Simulation summary

[r²SCAN] AlCu [#11], (010)-oriented surface, thickness t = 8.0 Å: surface energy = 1.44 J/m2
[PBEsol] AuAl [#62], (010)-oriented surface, thickness t = 5.3 Å: surface energy = 1.21 J/m2
[r²SCAN] Cu4As [#87], (110)-oriented surface, thickness t = 12.3 Å: surface energy = 1.40 J/m2
[HSE06] Sr2Ga3 [#43], (100)-oriented surface, thickness t = 13.0 Å (remark: doubtful: it includes the strain energy of another functional's geometry): surface energy = 0.70 J/m2
[r²SCAN] Y2Ni6B [#225], (111)-oriented surface, thickness t = 13.4 Å: surface energy = 1.38 J/m2
[r²SCAN] Al2PAs [Pmn21], (100) surface, 3.9 Å film: surface energy = 0.73 J/m2
[r²SCAN] BaV2CoO8 [#147], (10-10)-oriented surface, thickness t = 8.9 Å (remark: doubtful: the reference from which the result counts may be unsound): surface energy = 0.57 J/m2
[PBEsol+D3(BJ)] ordered In0.8Ga0.2As [#160], (11-20)-oriented surface, thickness t = 8.5 Å (remark: doubtful: it includes the strain energy of another functional's geometry): surface energy = 0.76 J/m2
[r²SCAN] gadolinium sesquitelluride (Gd2Te3) [#62], (100)-oriented surface, thickness t = 11.9 Å: surface energy = 0.31 J/m2
[PET-OMAD-S (machine-learned potential)] InGa2P2Sb [#8], (010)-oriented surface, thickness t = 4.1 Å: surface energy = 0.54 J/m2
[r2SCAN+rVV10+SOC] ordered Hg0.4Zn0.6Te [#8], (010)-oriented surface, thickness t = 8.8 Å (remark: doubtful: it includes the strain energy of another functional's geometry): surface energy = 0.34 J/m2
[r²SCAN] Ba5Ag [#123], (101)-oriented surface, thickness t = 8.1 Å: surface energy = 0.41 J/m2
[vdW-DF-cx] VMo4 [#166], (0001)-oriented surface, thickness t = 17.9 Å (remark: doubtful: it includes the strain energy of another functional's geometry): surface energy = 3.74 J/m2
[PBEsol] Mg4NbPd5 [#123], (101)-oriented surface, thickness t = 8.7 Å: surface energy = 1.73 J/m2
[r²SCAN] Sc2ZnGa [#225], (110)-oriented surface, thickness t = 9.3 Å: surface energy = 1.40 J/m2
[HSE06] YNi4Sn6 [#121], (100)-oriented surface, thickness t = 10.1 Å (remark: doubtful: it includes the strain energy of another functional's geometry): surface energy = 0.91 J/m2
[r²SCAN] Au2Ag8In [C2/m], (001) surface, 12.5 Å film: surface energy = 1.13 J/m2
[MACE-MPA-0 (machine-learned potential)] Cr3Pd2 [#139], (110)-oriented surface, thickness t = 5.9 Å: surface energy = 1.53 J/m2
[r2SCAN+SOC] Rb2PdP2 [#63], (100)-oriented surface, thickness t = 13.0 Å (remark: doubtful: it includes the strain energy of another functional's geometry): surface energy = 0.37 J/m2
[PBEsol] Tl2ZnSiTe4 [#121], (100)-oriented surface, thickness t = 16.7 Å: surface energy = 0.20 J/m2
[MACE-MPA-0 (machine-learned potential)] ZrPd2Cu [#59], (100)-oriented surface, thickness t = 9.1 Å: surface energy = 1.44 J/m2
[r2SCAN+rVV10] Cr2RhN [#160], (11-20)-oriented surface, thickness t = 5.4 Å (remark: doubtful): surface energy = 3.00 J/m2
[HSE06] V7W2Mo2 [#12], (001)-oriented surface, thickness t = 11.4 Å (remark: doubtful: it includes the strain energy of another functional's geometry): surface energy = 3.05 J/m2
[SevenNet-0 (machine-learned potential)] Hf2PtGe2 [#12], (010)-oriented surface, thickness t = 8.1 Å: surface energy = 1.43 J/m2